Calculated properties

Q: What does rev-vdW-DF2//r2SCAN+rVV10 give for the reaction SiH2* → SiH* + H* (decomposition of an adsorbed fragment; the group's H moves to a surface Ge atom that is bonded to its site) bridging neighbouring atoms of two dimers in one row (Ge and Ge) on otherwise clean Ge (001)-2×1 surface with −3.0% in-plane lattice strain (surface cell area 2.41 nm²) (remark: r2SCAN+rVV10 missed its lab check on barriers; a state with two lone dangling bonds may have a lower, spin-polarized form)?
A: The E_act is 1.11 eV and the reverse activation energy is 0.59 eV.

Q: What does rev-vdW-DF2 give for IrCl(CO)3 adsorbed on Al/Ir-terminated IrAl(110) precovered with 15.6 Ir per nm² (1.02 nm² cell) (remark: it may split as it lands)?
A: The q_Bader(ads) is -0.46 e, the adsorption-induced work function shift Δφ is 0.52 eV and the highest adsorbate normal-mode frequency (harmonic approximation) is 2018 cm^-1.